With r2SCAN molecular dynamics, we obtain for the recoil ejection of H from the surface of Si(111), with one H on each top Si atom, then modified (added HF: 5.2 per nm²) (kick along the outward normal to the H atom, which has 1 H-Si bond to the surface and lies 1.44 Å below the highest atom, 1.15 nm² cell at 0 K, one trajectory after a recoil of 4.168 eV) a ΔPE at 68.38 fs of 3.81 eV.